Simulation summary

amorphous SiO₂ surface with an OH density of 4.1 nm⁻², aniline adsorbed, 1.45 nm² supercell / optB88-vdW//r2SCAN+rVV10 (remark: not checked against measurements; one patch of a glass that a learned potential made; the slab has a lower form) / adsorption energy of the intact molecule, negative when bound -1.30 eV